Computed values

Al<sub>4</sub>AsP<sub>3</sub> in P-43m, no. 215; PET-OMat-S (machine-learned potential); mean atomic volume: 21.5 Å³ per atom